First-principles data

formula; symmetry; system; theory; result
Li3Cl2At; Imm2; (001)-plane biaxial strain: -2.4%; DFT (PBEsol); computed VBM–CBM gap 3.01 eV
intermetallic LaGaAl; P6_3/mmc; -; PET-OMat-S (machine-learned potential); lowest zone-center optical phonon frequency (negative if imaginary) 47.87 cm-1